Computed values

[HSE06 ΔSCF on r2SCAN+rVV10 geometries] amorphous HfO2 with 6.7 F per nm², surface Hf atom (bonded to 3 F and 3 O, and to Cl of the adsorbate; 2.6 Å below the adsorbate-free surface's top heavy atom) beside intact adsorbed TiCl4, coverage 0.84 per nm² (remark: its lab check passed, but had no case like this; one small patch, and a learned potential made the glass; the surface is metastable, as it has a lower form; its calibration, in a metal, may not carry over; a bond of the surface opens; less sure for a transition metal in a compound): core-level Hf 4f7/2 binding energy (from the vacuum level of the adsorbate-free surface, calibrated to one measured line) = 22.28 eV